First-principles data

r2SCAN+D3 predicts that a (11-1)-oriented monoclinic LiBe<sub>5</sub>NOF<sub>12</sub> surface in C2 (remark: may be polar) has a surface energy of 0.3 J/m².
DFT-r2SCAN predicts that orthorhombic Y<sub>2</sub>FeCo<sub>3</sub>Si<sub>4</sub> in C222 has a resistivity at 300 K of a square wire 8 nm wide in r2SCAN of 16.0 μΩ cm.